According to DFT-HSE06, the complex formed by a vacancy on the gallium sublattice and phosphorus-site tellurium in zinc blende GaP (charge +1, spin 3/2, about C3v symmetry, nucleus: Ga with 4 P at 2.35 to 2.36 Å, 2.35 Å from the atom with the most spin, mean of 6 alike) (remark: the ground state is unsure; the isotropic part lacks core polarization) has a principal value of A(⁶⁹Ga) closest to zero of -19.1 MHz, an intermediate-magnitude principal value of the ⁶⁹Ga hyperfine tensor of -21.5 MHz and a ⁶⁹Ga principal hyperfine coupling constant (largest in magnitude) of -22.6 MHz.
According to DFT-HSE06, Fe on Ga's site next to In on Ga's site in beta-Ga2O3 [C2/m] (charge +1, spin 2, on the Ga site with 6 O at a mean 2.00 Å and the Ga site with 6 O at a mean 2.00 Å, about C1 symmetry, nucleus: Ga with 6 O at 1.91 to 2.13 Å, 3.03 Å from the atom with the most spin) (remark: the ground state is unsure; the isotropic part lacks core polarization) has a principal value of A(⁶⁹Ga) closest to zero of 9.61 MHz, an intermediate-magnitude principal value of the ⁶⁹Ga hyperfine tensor of 9.88 MHz and a ⁶⁹Ga principal hyperfine coupling constant (largest in magnitude) of 12.8 MHz.
At the DFT-HSE06 level, rhodium at an interstitial site in α-GaN (charge 0, spin 1/2, about C1 symmetry, nucleus: Ga with 4 N at 1.89 to 2.12 Å and 1 Rh at 2.30 Å, 2.3 Å from the atom with the most spin) (remark: the isotropic part lacks core polarization) shows a principal value of A(⁶⁹Ga) closest to zero of -60.6 MHz, an intermediate-magnitude principal value of the ⁶⁹Ga hyperfine tensor of -73.7 MHz and a ⁶⁹Ga principal hyperfine coupling constant (largest in magnitude) of -78.0 MHz.